Compound  System  Functional  Remark  Result
shorted FeCAP made of (001)-oriented Pca21 Hf₀.₅Zr₀.₅O₂ and W(111) electrodes  8 cation monolayers, no alloy disorder, single-domain state, abrupt contacts to bcc W strained onto the film, P defined relative to centrosymmetric cubic fluorite  r2SCAN+rVV10  this method missed its lab check; the electrode is strained by up to 6.7%; includes any change in the interface's bonding  electron barrier change ΔΦ_n upon polarization switching (away from the electrode minus toward it) -0.91 eV; λ_eff -0.062 Å
MFM capacitor at 0 V (ferroelectric: tetragonal P4mm PbTiO₃ (001), both electrodes: Rh (001))  16 cation planes thick, ending in TiO2 below and PbO above, fcc Rh strained to fit the film, abrupt single-domain model, at the top electrode  RPBE on r2SCAN+rVV10 geometries  the same calculation in r2SCAN+rVV10 missed its lab check; carriers spilled into the film in r2SCAN+rVV10, so barriers and fields reflect a pinned band edge, not the interface; includes any change in the interface's bonding  electron barrier change ΔΦ_n upon polarization switching (away from the electrode minus toward it) 0.05 eV
shorted FeCAP made of (001)-oriented Pca21 HfO₂ and Mo(110) electrodes  8 cation planes thick, bcc Mo strained to fit the film, abrupt single-domain model, polarization counted from cubic fluorite, with 1 O added for each outermost cation at its top interface, at the top electrode  r2SCAN+rVV10  this method missed its lab check; includes any change in the interface's bonding  electron barrier change ΔΦ_n upon polarization switching (away from the electrode minus toward it) 0.42 eV; λ_eff 0.034 Å
MFM capacitor at 0 V (ferroelectric: tetragonal P4mm PbZr₀.₅Ti₀.₅O₃ (001), both electrodes: Pt (001))  16 cation planes thick, ending in (Zr,Ti)O2 below and PbO above, ordered alloy, fcc Pt strained to fit the film, abrupt single-domain model, at the top electrode  RPBE on r2SCAN+rVV10 geometries  the same calculation in r2SCAN+rVV10 missed its lab check; includes any change in the interface's bonding  electron barrier change ΔΦ_n upon polarization switching (away from the electrode minus toward it) 0.76 eV
a shorted capacitor of wurtzite Al0.67Sc0.33N (0001) between Ti-ended TiN(111) electrodes  8 cation planes thick, ordered alloy with zigzag chains of the rarer cation, rock-salt TiN strained to fit the film, abrupt single-domain model, with Nb in place of the metal of the electrode's first plane at its top interface, at the bottom electrode  PBEsol on r2SCAN+rVV10 geometries  the same calculation in r2SCAN+rVV10 missed its lab check; the electrode is strained by up to 5.6%; includes any change in the interface's bonding  electron barrier change ΔΦ_n upon polarization switching (away from the electrode minus toward it) -0.96 eV
(001)-oriented polar orthorhombic ZrO₂ (space group Pca2_1) between short-circuited nitrogen-terminated HfN(111) electrodes  film thickness 8 cation planes, misfit strain taken up by rock-salt HfN, sharp interfaces, no domain walls, P measured from cubic fluorite  r2SCAN+rVV10  this method missed its lab check; an electrode reconstructed; includes any change in the interface's bonding  electron barrier change ΔΦ_n upon polarization switching (away from the electrode minus toward it) -0.06 eV; λ_eff -0.005 Å
Pt(111)/w-Al₀.₆₇Sc₀.₃₃N(0001)/Pt(111) capacitor in short circuit  8 cation planes thick, ordered alloy with zigzag chains of the rarer cation, fcc Pt strained to fit the film, single domain, with 1/3 O added for each outermost cation at its top interface, at the top electrode  RPBE on r2SCAN+rVV10 geometries  the same calculation in r2SCAN+rVV10 missed its lab check; an interface reacted; includes any change in the interface's bonding  electron barrier change ΔΦ_n upon polarization switching (away from the electrode minus toward it) 0.55 eV
shorted FeCAP made of (001)-oriented Pca21 HfO₂ and W(110) electrodes  8 cation planes thick, bcc W strained to fit the film, abrupt single-domain model, polarization counted from cubic fluorite, with 1/2 O removed for each outermost cation at its top interface, at the top electrode  RPBE on r2SCAN+rVV10 geometries  the same calculation in r2SCAN+rVV10 missed its lab check; includes any change in the interface's bonding  electron barrier change ΔΦ_n upon polarization switching (away from the electrode minus toward it) 0.33 eV
shorted FeCAP made of (001)-oriented Pca21 ZrO₂ and Mo(110) electrodes  8 cation planes thick, bcc Mo strained to fit the film, abrupt single-domain model, polarization counted from cubic fluorite, with 1/2 N added for each outermost cation at its top interface, at the top electrode  RPBE on r2SCAN+rVV10 geometries  the same calculation in r2SCAN+rVV10 missed its lab check; includes any change in the interface's bonding  electron barrier change ΔΦ_n upon polarization switching (away from the electrode minus toward it) 0.59 eV
shorted FeCAP made of (001)-oriented Pca21 HfO₂ and Rh(111) electrodes  single-domain film of 8 cation layers, sharp interfaces, fcc Rh electrodes strained to the film lattice, P relative to cubic fluorite  r2SCAN+rVV10  this method missed its lab check; the electrode is strained by up to 5.8%; includes any change in the interface's bonding  electron barrier change ΔΦ_n upon polarization switching (away from the electrode minus toward it) -0.70 eV; λ_eff -0.050 Å
Ta(111)/w-Al₀.₈₆Sc₀.₁₄N(0001)/Ta(111) capacitor in short circuit  8-cation-layer monodomain film, minority cations ordered in zigzag chains, sharp interfaces, bcc Ta electrodes strained to the film lattice  r2SCAN+rVV10  this method missed its lab check; an electrode reconstructed; includes any change in the interface's bonding  electron barrier change ΔΦ_n upon polarization switching (away from the electrode minus toward it) 0.06 eV; λ_eff 0.002 Å
a shorted capacitor of polar (Pca21) Hf0.5Zr0.5O2 (111) between Ir(111) electrodes  6 cation planes thick, ordered alloy, fcc Ir strained to fit the film, abrupt single-domain model, polarization counted from cubic fluorite, with 1 O added for each outermost cation at its top interface, at the bottom electrode  PBEsol on r2SCAN+rVV10 geometries  the same calculation in r2SCAN+rVV10 missed its lab check; includes any change in the interface's bonding  electron barrier change ΔΦ_n upon polarization switching (away from the electrode minus toward it) -0.12 eV
(001)-oriented polar orthorhombic Hf₀.₅Zr₀.₅O₂ (space group Pca2_1) between short-circuited oxygen-terminated IrO₂(100) electrodes  8 cation planes thick, ordered alloy, rutile IrO2 strained to fit the film, abrupt single-domain model, polarization counted from cubic fluorite, with 1/2 O removed and 1/2 F added for each outermost cation at its top interface, at the top electrode  TASK on r2SCAN+rVV10 geometries  the same calculation in r2SCAN+rVV10 missed its lab check; an electrode reconstructed; includes any change in the interface's bonding  electron barrier change ΔΦ_n upon polarization switching (away from the electrode minus toward it) 1.03 eV
a shorted capacitor of polar (Pca21) Hf0.5Zr0.5O2 (001) between Mo(110) electrodes  8 cation planes thick, ordered alloy, bcc Mo strained to fit the film, abrupt single-domain model, polarization counted from cubic fluorite, with Ti in place of all the outermost cations at its top interface, at the top electrode  RPBE on r2SCAN+rVV10 geometries  the same calculation in r2SCAN+rVV10 missed its lab check; includes any change in the interface's bonding  electron barrier change ΔΦ_n upon polarization switching (away from the electrode minus toward it) -0.90 eV
W(110)/w-Al₀.₆₇Sc₀.₃₃N(0001)/W(110) capacitor in short circuit  8 cation planes thick, ordered alloy with zigzag chains of the rarer cation, bcc W strained to fit the film, abrupt single-domain model, with 1/3 N added for each outermost cation at its top interface, at the top electrode  RPBE on r2SCAN+rVV10 geometries  the same calculation in r2SCAN+rVV10 missed its lab check; includes any change in the interface's bonding  electron barrier change ΔΦ_n upon polarization switching (away from the electrode minus toward it) -0.36 eV
(001)-oriented polar orthorhombic Hf₀.₅Zr₀.₅O₂ (space group Pca2_1) between short-circuited oxygen-terminated RuO₂(100) electrodes  8 cation planes thick, ordered alloy, rutile RuO2 strained to fit the film, abrupt single-domain model, polarization counted from cubic fluorite, with 1 O added for each outermost cation at its top interface, at the top electrode  PBEsol with a finer k-mesh on r2SCAN+rVV10 geometries  the same calculation in r2SCAN+rVV10 missed its lab check; carriers spilled into the film in r2SCAN+rVV10, so barriers and fields reflect a pinned band edge, not the interface; sensitive to spin; includes any change in the interface's bonding  electron barrier change ΔΦ_n upon polarization switching (away from the electrode minus toward it) -1.17 eV
a shorted capacitor of wurtzite Al0.86B0.14N (0001) between V-ended VN(111) electrodes  8 cation planes thick, ordered alloy with zigzag chains of the rarer cation, rock-salt VN strained to fit the film, single domain  LDA on r2SCAN+rVV10 geometries  the same calculation in r2SCAN+rVV10 missed its lab check; an interface reacted; sensitive to spin; includes any change in the interface's bonding  electron barrier change ΔΦ_n upon polarization switching (away from the electrode minus toward it) -0.18 eV
a shorted capacitor of polar (Pca21) Hf0.5Zr0.5O2 (001) between Ni(001) electrodes  8 cation planes thick, ordered alloy, fcc Ni strained to fit the film, abrupt single-domain model, polarization counted from cubic fluorite  PBEsol on r2SCAN+rVV10 geometries  the same calculation in r2SCAN+rVV10 missed its lab check; includes any change in the interface's bonding  electron barrier change ΔΦ_n upon polarization switching (away from the electrode minus toward it) -0.44 eV
shorted FeCAP made of (111)-oriented Pca21 ZrO₂ and Ru(0001) electrodes  6 cation planes thick, hcp Ru strained to fit the film, abrupt single-domain model, polarization counted from cubic fluorite, with 1/2 H added for each outermost cation at its top interface, at the top electrode  PBEsol on r2SCAN+rVV10 geometries  the same calculation in r2SCAN+rVV10 missed its lab check; includes any change in the interface's bonding  electron barrier change ΔΦ_n upon polarization switching (away from the electrode minus toward it) -0.02 eV
Pt(111)/w-AlN(0001)/Pt(111) capacitor in short circuit  8 cation planes thick, fcc Pt strained to fit the film, abrupt single-domain model, with 1 N added for each outermost cation at its top interface, at the top electrode  r2SCAN+rVV10  this method missed its lab check; an electrode reconstructed; includes any change in the interface's bonding  electron barrier change ΔΦ_n upon polarization switching (away from the electrode minus toward it) 1.74 eV; λ_eff 0.059 Å
a shorted capacitor of wurtzite Zn0.67Mg0.33O (0001) between Zr-ended ZrN(111) electrodes  8 cation planes thick, ordered alloy with zigzag chains of the rarer cation, rock-salt ZrN strained to fit the film, single domain  RPBE on r2SCAN+rVV10 geometries  the same calculation in r2SCAN+rVV10 missed its lab check; an interface reacted; carriers spilled into the film in r2SCAN+rVV10, so barriers and fields reflect a pinned band edge, not the interface; includes any change in the interface's bonding  electron barrier change ΔΦ_n upon polarization switching (away from the electrode minus toward it) 0.67 eV
NbN/Al₀.₈₆B₀.₁₄N/NbN stack in short circuit ((0001)-oriented wurtzite film, Nb-terminated (111) electrodes)  single-domain film 8 cation planes thick, less abundant cation ordered in zigzag chains, NbN in the rock-salt structure strained to match the film  PBEsol with a finer k-mesh on r2SCAN+rVV10 geometries  the same calculation in r2SCAN+rVV10 missed its lab check; an electrode reconstructed; an interface reacted; includes any change in the interface's bonding  electron barrier change ΔΦ_n upon polarization switching (away from the electrode minus toward it) -0.40 eV
a shorted capacitor of wurtzite Al0.67Sc0.33N (0001) on Pt(111) and under Pd(111)  8 cation planes thick, ordered alloy with zigzag chains of the rarer cation, fcc Pt and fcc Pd strained to fit the film, abrupt single-domain model, at the bottom electrode  RPBE on r2SCAN+rVV10 geometries  the same calculation in r2SCAN+rVV10 missed its lab check; includes any change in the interface's bonding  electron barrier change ΔΦ_n upon polarization switching (away from the electrode minus toward it) -0.31 eV
(001)-oriented polar orthorhombic Hf₀.₅Zr₀.₅O₂ (space group Pca2_1) between short-circuited nitrogen-terminated TiN(111) electrodes  8 cation planes thick, ordered alloy, rock-salt TiN strained to fit the film, abrupt single-domain model, polarization counted from cubic fluorite, with 1 O removed for each outermost cation at its top interface, at the bottom electrode  PBEsol on r2SCAN+rVV10 geometries  the same calculation in r2SCAN+rVV10 missed its lab check; an electrode reconstructed; includes any change in the interface's bonding  electron barrier change ΔΦ_n upon polarization switching (away from the electrode minus toward it) -2.70 eV